First-principles data

| Crystal | Case | Method | Remark | Log10 of the uptake rate on oxidised Co over that on Si3N4 (250 °C) | Log10 of the uptake rate on oxidised Co over that on Si3N4 (400 °C) | Log10 of the uptake rate on oxidised Co over that on Si3N4 (550 °C) |
|---|---|---|---|---|---|---|
| wurtzite CoO(0001) with 5.7 bridging OH per nm² (a model of cobalt's native oxide) versus amorphous Si3N4 with 4.3 NH2 and 4.3 NH per nm² | initial uptake of MoF6 with no inhibitor, precursor gas at 10 Pa | transition-state theory on HSE06-D3(BJ)//r2SCAN+rVV10 (no better than guessing on published processes) | r2SCAN+rVV10 missed its lab check on sticking probabilities; first steps on ideal surfaces, not a film's selectivity; one patch of a glass that a learned potential made; the slab has a lower form; this approach missed its lab check on selectivity; uptake on oxidised Co may be too high | 0.7 | 1.6 | 2.3 |